{"compound": "Rh", "space_group": "No. 225", "system": "randomly placed In atoms on Rh sites, concentration of 2.9 per 100 host sites", "method": "GGA-PBEsol", "typical distance from In to the nearest In [Å]": 4.19, "typical distance from In to the nearest Rh [Å]": 2.69, "typical distance from Rh to the nearest Rh [Å]": 2.64}